Computed values

PBEsol+DMFT gives AlMoB4 [P6/mmm, no. 191] (-2.4% uniaxial strain along [1-100]) a largest lasting moment of a d shell in the paramagnet of 0.129 μB, a largest instantaneous moment of a d shell of 1.709 μB and a mass enhancement of the quasiparticles of 1.079.
rVV10 gives Bi2BaSe4 [R-3m, no. 166] a hole mass (harmonic mean over directions) of 0.306 m_e, a shear modulus (Hill average) of 20.47 GPa, a Young's modulus (Hill average) of 52.18 GPa, an elastic constant C11 of 72.57 GPa and an elastic constant C12 of 22.51 GPa.
GAM gives HfZr3O8 [P2/m] a lowest optical phonon at the zone centre (negative if imaginary) of 76.99 cm⁻¹.
GGA-PBEsol predicts that Al2Ir3Sc [P4/mmm, no. 123] has a resistivity times mean free path, ρλ (in the basal plane) of 25.58 10⁻¹⁶ Ω m², a resistivity times mean free path, ρλ (along c) of 25.86 10⁻¹⁶ Ω m², a Poisson's ratio (Hill average) of 0.325, a longitudinal speed of sound in a polycrystal of 5.086 km/s, a transverse speed of sound in a polycrystal of 2.588 km/s and an elastic Debye temperature of 355.8 K.